compound; symmetry; system; method; remark; defect–defect interaction energy (negative if attractive) [eV]
Pd8PtTe6; P1; distant pair; HISS; doubtful: it includes the strain energy of another functional's geometry; 0.122
CaPb7Se8; Fmm2; closely spaced impurity pair; HSE06; doubtful: it includes the strain energy of another functional's geometry; -0.003